Simulation summary

6H-carborundum [P6$_3$mc], initial symmetry P63mc, configuration 1
functional: revPBE+D3(BJ)
computed direct band gap: 3.175 eV
lab value: SiC (cubic, F-43m): smallest direct gap = 6.0 eV (300 K)

rhombohedral ordered Cd$_{0.4}$Zn$_{0.6}$S$_{0.6}$Se$_{0.4}$ [R3m]
functional: r2SCANh
computed direct band gap: 2.339 eV